[r²SCAN] FePd5Cu6 (Immm), (001) surface, 11.5 Å film (remark: doubtful: it includes the strain energy of another functional's geometry): specific surface energy = 1.56 J m⁻²